gas-phase dipolar dissociation e⁻ + Sn(allyl)Cl3 → SnCl3⁻ + allyl⁺ + e⁻ by CCSD(T)//ωB97X-D3(BJ) (remark: not checked against measurements) => thermochemical threshold energy at 0 K 6.30 eV